Computed values

- InSrGeH [No. 156], neutral missing indium atom, 36-atom cell: DFT (PBEsol) computed largest eigenvalue gap in the neighborhood of the Fermi level 0.517 eV, computed ε(lowest unoccupied) − ε(highest occupied) 0.000 eV